Simulation summary

compound & symmetry & system & functional & result \\
\hline
Zr$_3$Nb$_2$N$_5$ & R$\bar{3}$m, #166 & - & r²SCAN & average volume per atom 11.5 Å³/atom \\
B$_3$N$_2$P & Imm2, #44 & - & GFN1-xTB (tight binding) & shear modulus (VRH average) 230.3 GPa; VRH Young's modulus 538.7 GPa; ν$_{VRH}$ 0.170; empirical Vickers hardness estimate 34.77 GPa; polycrystalline longitudinal elastic wave velocity v$_l$ 13.35 km/s \\
Pb$_2$HfSnO$_6$ & Pmm2, #25 & uniaxially strained by +1.6% along [100] & HSE06@PBE & calculated E$_{gap}$ 3.48 eV \\
Li$_2$SiO$_3$ & Cmc2$_1$, #36 & (001)-plane biaxial strain: -3.6% & PET-MAD-S 1.6+D3(BJ) (machine-learned potential) & ΔE vs. the undeformed cell 15.40 meV per atom; mean in-plane stress σ$_∥$ (positive = tensile) -7.588 GPa \\